Simulation summary

luzonite-type Ga3InAs4, As-on-Ga antisite by HSE06 hybrid DFT → (2+/+) thermodynamic transition level above the valence band edge 0.44 eV, (2+/+) thermodynamic transition level below the conduction band edge 0.55 eV, (+/0) thermodynamic transition level above the valence band edge 0.79 eV, (+/0) thermodynamic transition level below the conduction band edge 0.21 eV